Simulation summary

Crystal, System, Method, Remark, Result
W segregant at the Al-terminated Ir(111)/α-Al2O3(0001) coincidence interface, "1 solute per 0.77 nm², 3:1 surface unit cell match, twist angle 30°, Al2O3 strain -1.1% and -1.1%", r²SCAN, "not checked against measurements; an idealized interface, with no sites tried inside the Al2O3; the cell's two interfaces act on each other across the thin layer", free-surface segregation energy from a substitutional site in bulk Ir (negative if bound) (solute on the Ir fracture surface) -0.35 eV
P-segregated Ir(111)/TiN(001) coincidence interface, "1 solute per 1.02 nm², 16:11 surface unit cell match, twist angle 4.3°, TiN strain 3.6% and 0.3%", r²SCAN, "not checked against measurements; an idealized interface, with no sites tried inside the TiN", free-surface segregation energy from a substitutional site in bulk Ir (negative if bound) (solute on the TiN fracture surface) -1.39 eV